Relaxed structures from a DFT study of the aqueous cleavage of the Ge-O bond of Ge(OGeH3)(OH)2-OGeH3 (a cluster model of GeO2) by H2O2 (keeping its O-O bond); 3 further explicit waters

They can include metastable forms and fragments. Learned potentials proposed many of the starting structures.

The reactants' complex (3 Ge, 16 H and 9 O atoms, singlet), relaxed in B3LYP-D4 in a continuum of water:
28
pbc="F F F"
O 2.912 0.921 -0.832
Ge 1.209 0.837 -0.331
O 0.617 2.428 0.147
O 0.314 0.272 -1.739
Ge 0.464 -1.317 -2.649
O 0.974 -0.294 1.027
Ge 2.231 -1.419 1.785
O -1.31 1.896 2.018
O -0.746 0.871 2.861
O -2.941 0.491 0.503
O -1.394 -1.792 0.687
O -2.18 1.408 -1.997
H 3.494 1.27 -0.137
H -0.099 2.339 0.829
H -0.876 -1.422 -3.384
H 1.663 -1.166 -3.596
H 0.673 -2.419 -1.601
H 1.452 -2.051 2.941
H 3.396 -0.533 2.24
H 2.629 -2.42 0.693
H -1.991 1.388 1.466
H -0.089 0.431 2.263
H -2.472 -0.377 0.531
H -2.743 0.845 -0.398
H -0.542 -1.31 0.767
H -1.31 -2.303 -0.132
H -2.075 2.371 -2.009
H -1.26 1.054 -1.952

The products' complex (3 Ge, 16 H and 9 O atoms, singlet), relaxed in B3LYP-D4 in a continuum of water:
28
pbc="F F F"
O 1.439 0.87 -1.261
Ge 0.275 1.801 -0.333
O 0.397 3.513 -0.77
O 0.495 1.638 1.4
Ge -0.232 2.61 2.784
O 1.017 -1.7 -0.693
Ge 2.31 -2.973 -0.934
O -1.428 1.193 -0.596
O -1.703 1.112 -2.018
O -2.432 -0.889 0.951
O -1.142 -1.463 -2.313
O 0.186 -1.161 1.81
H 1.338 -0.112 -1.089
H 0.353 3.664 -1.729
H -0.203 1.619 3.951
H 0.691 3.818 2.99
H -1.651 3.009 2.356
H 2.5 -3 -2.455
H 1.765 -4.297 -0.377
H 3.567 -2.504 -0.186
H -2.159 -0.14 0.376
H -1.505 0.141 -2.199
H 0.416 -0.208 1.81
H -3.05 -0.502 1.59
H -0.345 -1.609 -1.739
H -0.855 -1.693 -3.209
H 0.739 -1.585 0.259
H -0.783 -1.153 1.625

An intermediate (3 Ge, 16 H and 9 O atoms, singlet), relaxed in B3LYP-D4 in a continuum of water:
28
pbc="F F F"
O 1.582 -2.168 0.657
Ge 0.326 -1.087 -0.077
O -1.47 -1.355 -0.099
O 0.914 0.401 -0.918
Ge 1.973 0.402 -2.403
O 0.159 -0.213 1.587
Ge 1.519 -0.028 2.796
O 0.531 -2.212 -1.671
O -0.631 -2.187 -2.536
O -3.448 0.27 0.725
O -1.431 1.64 1.638
O -0.311 2.74 -0.429
H 1.861 -2.85 0.027
H -1.688 -1.728 -0.975
H 3.171 -0.524 -2.147
H 1.134 -0.045 -3.613
H 2.391 1.876 -2.526
H 2.806 0.302 2.027
H 1.625 -1.336 3.592
H 1.056 1.144 3.675
H 0.154 1.889 -0.662
H -0.431 -1.468 -3.164
H -3.983 -0.173 1.403
H -2.787 -0.407 0.42
H -2.305 1.22 1.352
H -0.715 0.788 1.647
H -0.901 2.924 -1.175
H -1.103 2.185 0.848

An intermediate (3 Ge, 16 H and 9 O atoms, singlet), relaxed in B3LYP-D4 in a continuum of water:
28
pbc="F F F"
O -0.55 -1.855 0.623
Ge -0.204 -0.174 1.199
O -1.169 0.796 2.367
O 1.122 0.631 0.307
Ge 1.076 2.179 -0.655
O -1.554 0.457 -0.115
Ge -3.087 1.471 0.163
O 0.893 -0.779 2.643
O 1.559 -2.036 2.351
O -1.273 -0.35 -2.574
O 0.519 -2.27 -1.886
O 3.336 -0.888 0.641
H 0.028 -2.442 1.15
H -0.877 0.63 3.277
H 2.541 2.637 -0.644
H 0.144 3.161 0.068
H 0.589 1.85 -2.073
H -2.613 2.82 0.701
H -3.956 0.674 1.137
H -3.676 1.553 -1.25
H -0.864 0.365 -3.086
H 2.314 -1.748 1.77
H -0.565 -1.038 -2.473
H -1.439 0.148 -1.075
H 0.188 -2.166 -0.961
H 1.433 -1.946 -1.858
H 3.483 -1.414 -0.159
H 2.6 -0.265 0.41
